First-principles data

Within r²SCAN+U, CaGeVO₄ [Pnma] is found to have a density of 4.11 g/cm³ and an energy above competing phases of 103 meV/atom. Within DFT (r2SCAN), Pd₂ThSi₂ [I4/mmm] is found to have a shear modulus of 68 GPa and a Young's modulus of 179 GPa. IrZn₁₅O₁₂S₄ [Cm] was studied in DFT (r2SCAN), where its formation energy equals -1.28 eV per atom. TiGeO₄ [Cmmm] was studied in r²SCAN+rVV10 for the defects, against the other code's G0W0 band edges, where its p-type doping limit above G0W0's valence-band top equals 1.06 eV and its n-type doping limit below G0W0's conduction-band bottom equals -0.64 eV. Within DFT (r2SCAN), Ti63Bi [Fmm2] is found to have a formation energy of 0.01 eV per atom. VTiO₃ [R3c] was studied in r²SCAN+U+rVV10, where its magnetic moment equals 0.00 μB per atom. Within a hydrogen-like model (on r²SCAN+rVV10's band mass), a Br atom occupying a S lattice site in SnBi₂S₄ [R3̄m] (remark: a hydrogen-like estimate) is found to have a defect's deepest level by HSE06, from the nearer band edge of 0.00 eV and a Br's donor level below the conduction-band bottom, by HSE06 of 0.00 eV. AuGaTe [P21/c] was studied in DFT (r2SCAN), where its volume equals 25.9 Å³ per atom.